Simulation summary

Ag2Zn2InGaS6 in P1 was studied in vdW-DF2, where its energy of mixing from AgZnGaS3 and AgZnInS3 in the Cm structure equals 1.762 meV/atom.